DFT results

Compound	Symmetry	Method	Result
orthorhombic GaW₆Si(001) slab	Pmma, No. 51	r2SCAN	WF 4.10 eV
LiBa2GaO4	P3221	r2SCAN	bulk modulus 77 GPa